First-principles data

- glassy InGaZnO4, O atom (bonded to 1 Ga and 2 Zn at 1.84 to 1.97 Å), pristine, quenched model 2: r2SCAN (remark: such values missed their lab check; a learned potential made the glass) quadrupole coupling C_Q of ¹⁷O 5.93 MHz, field-gradient asymmetry η 0.60